Computed values

According to r2SCAN+rVV10, CaScSb (P4/nmm) has an average QTAIM atomic volume of Ca of 15.6 Å3, an average QTAIM atomic volume of Sc of 17.8 Å3 and an average QTAIM atomic volume of Sb of 47.6 Å3.
According to r2SCAN+rVV10, C₁₀H₁₃BiCl₂O₂ (P1̄) has an average QTAIM atomic volume of H of 6.6 Å3, an average QTAIM atomic volume of C of 10.1 Å3, an average QTAIM atomic volume of Bi of 22.6 Å3, an average QTAIM atomic volume of O of 11.4 Å3 and an average QTAIM atomic volume of Cl of 31.5 Å3.
At the r2SCAN+rVV10 level, C₁₂H₁₄O₂S (P1̄) shows an average QTAIM atomic volume of C of 9.9 Å3, an average QTAIM atomic volume of H of 6.4 Å3, an average QTAIM atomic volume of O of 16.0 Å3 and an average QTAIM atomic volume of S of 16.0 Å3.
At the r2SCAN meta-GGA level, V2Cr4Zn3C3 (C2/c) shows an average QTAIM atomic volume of V of 9.7 Å3, an average QTAIM atomic volume of Cr of 10.1 Å3, an average QTAIM atomic volume of Zn of 16.2 Å3 and an average QTAIM atomic volume of C of 9.8 Å3.
According to r2SCAN+rVV10, CeI₃Br (Cmcm) has an average QTAIM atomic volume of Ce of 20.2 Å3, an average QTAIM atomic volume of I of 49.8 Å3 and an average QTAIM atomic volume of Br of 41.8 Å3.
According to r2SCAN meta-GGA, CaNb₁₀O₁₈ (Pc) has an average QTAIM atomic volume of Ca of 13.2 Å3, an average QTAIM atomic volume of Nb of 10.9 Å3 and an average QTAIM atomic volume of O of 12.7 Å3.
At the r2SCAN meta-GGA level, LiMgBeH₅ (C2/c) shows an average QTAIM atomic volume of Li of 3.9 Å3, an average QTAIM atomic volume of Mg of 5.6 Å3, an average QTAIM atomic volume of Be of 2.1 Å3 and an average QTAIM atomic volume of H of 12.2 Å3.
According to r2SCAN meta-GGA, hcp Li (P63/mmc) has an average QTAIM atomic volume of Li of 5.0 Å3.